First-principles data

Compound  Case  Theory  Remark  log10 of the net turnover frequency in s⁻¹ at 150 °C, neglecting competing reactions  log10 of the net turnover frequency in s⁻¹ at 250 °C, neglecting competing reactions  log10 of the net turnover frequency in s⁻¹ at 350 °C, neglecting competing reactions
amorphous HfO$_{2}$ surface bearing 6.7 OH groups per nm²  reaction O-H* + Hf(NO3)4 → O-Hf(NO3)3* + HNO3 at a full inhibitor layer of butanethiol (bound by BuSH + OH* → C4H9S* + H2O; 3.3 per nm²), less one molecule per cell,, 1.19 nm² cell, gas at 10 Pa  transition-state theory on r2SCAN+rVV10  not checked against measurements; a higher saddle may lie on the way; an unconfirmed saddle; one patch of a glass that a learned potential made; with estimated vibrations  2.7  4.0  4.0